| Formula | Theory | Remark | Result |
|---|---|---|---|
| I-42d AgInTe2(001) on P-3m1 HfSe2(0001) | r2SCAN+rVV10 | - | work of separation 0.14 J/m²; shortest distance across 3.59 Å; interface dipole -0.04 eV |
| Pmc21 AlGaN2(100) [wurtzite (11-20)] on Pm-3m LaAlO3(100) | r2SCAN+rVV10 | - | work of separation 3.11 J/m²; shortest distance across 1.84 Å; interface dipole 1.48 eV |
| V2AlC(0001) (P63/mmc) on NbGa3(101) (I4/mmm) | r2SCAN+rVV10 | - | work of separation 4.40 J/m²; shortest distance across 2.43 Å; contact potential 0.33 eV |
| CdTe(100) (F-43m) on Te(10-10) (P3121) | r2SCAN+rVV10 | - | work of separation 0.31 J/m²; shortest distance across 3.05 Å; interface dipole 0.35 eV |
| Zr2N2S(0001) (P63/mmc) on AgAlS2(110) (I-42d) | r2SCAN+rVV10 | - | work of separation 0.99 J/m²; shortest distance across 1.87 Å; interface dipole -0.99 eV |
| Cu(111) on B-ended MgB2(10−14) (aluminium diboride structure) | r2SCAN+rVV10 | - | work of separation 2.42 J/m²; work of adhesion (at most twice the metal's surface energy) 2.42 J/m²; contact angle 72 degrees; spacing 0.98 Å |
| Pca21 HfO2(100) on P-1 CaGe2O5(100) | r2SCAN+rVV10 | - | work of separation 1.32 J/m²; shortest distance across 1.88 Å; interface dipole 0.37 eV |
| Fd-3m LuIr2(110) on P2/c Lu2WO6(001) | r2SCAN+rVV10 | this method failed a lab check: work of separation | work of separation 2.73 J/m² |
| Sr(001) deposited on Ti-terminated Ti2AlN(0001) | r2SCAN+rVV10 | - | work of separation 1.87 J/m²; work of adhesion (at most twice the metal's surface energy) 0.84 J/m²; contact angle 0 degrees; spacing 2.94 Å |
| PdTe(10-10) (P63/mmc) on PtSn(10-10) (P63/mmc) | r2SCAN+rVV10 | - | work of separation 1.78 J/m²; shortest distance across 2.76 Å; contact potential 0.40 eV |
| I-42d MgGeP2(110) on I-42d AgAlSe2(110), fit 2 | r2SCAN+rVV10 | - | work of separation 0.90 J/m²; shortest distance across 2.29 Å; interface dipole -0.08 eV |
| ZnSe(110) (F-43m) on AgAlS2(101) (I-42d) | r2SCAN+rVV10 | - | work of separation 0.41 J/m²; shortest distance across 2.27 Å; interface dipole -0.42 eV |
| ScGe(010) (Cmcm) on CaSnO3(001) (Pnma) | r2SCAN+rVV10 | this method failed a lab check: work of separation | work of separation 2.53 J/m² |
| Ta2Si(112) (I4/mcm) on TiSi2(010) (Fddd) | r2SCAN+rVV10 | - | work of separation 4.46 J/m²; shortest distance across 2.31 Å; contact potential -0.72 eV |
| K3Bi(0001) (P63/mmc) on SnTe(100) (Fm-3m) | r2SCAN+rVV10 | - | work of separation 0.59 J/m²; shortest distance across 3.02 Å; interface dipole -2.25 eV |
| Pm-3m HoHg(110) on F-43m SiC(110) | r2SCAN+rVV10 | this method failed a lab check: work of separation | work of separation 2.85 J/m² |
| ZrSiS(001) (P4/nmm) on LaNi2(100) (Fd-3m) | r2SCAN+rVV10 | - | work of separation 1.83 J/m²; shortest distance across 2.23 Å; contact potential 1.40 eV |
| P-4m2 AlInAs2(112) [zincblende (110)] on Pm-3m TlBr(110) | r2SCAN+rVV10 | - | work of separation 0.59 J/m²; shortest distance across 2.50 Å; interface dipole 1.00 eV |
| TaB2(10-12) (P6/mmm) on Ti5Si4(101) (P41212) | r2SCAN+rVV10 | - | work of separation 3.95 J/m²; shortest distance across 2.00 Å; contact potential -0.44 eV |
| Ca2Si(001) (Pnma) on Ba2NF(10-11) (R-3m) | r2SCAN+rVV10 | - | work of separation 1.00 J/m²; shortest distance across 2.21 Å; interface dipole 1.89 eV |
| Fe(110) (Im-3m) on MoSe2(0001) (P63/mmc) | r2SCAN+rVV10 | this method failed a lab check: work of separation | work of separation 1.35 J/m² |
| I41/amd CaCrO4(100) on P-3m1 HfS2(0001) | r2SCAN+rVV10 | - | work of separation 0.28 J/m²; shortest distance across 2.96 Å; interface dipole 0.24 eV |
| TiNb3O6(11-20) (R-3) on PbTe(100) (Fm-3m) | r2SCAN+rVV10 | - | work of separation 0.54 J/m²; shortest distance across 2.40 Å; interface dipole 0.00 eV |
| Pa-3 CuS2(100) on P-6m2 TaN(10-10) | r2SCAN+rVV10 | - | work of separation 0.65 J/m²; shortest distance across 2.73 Å; contact potential -0.11 eV |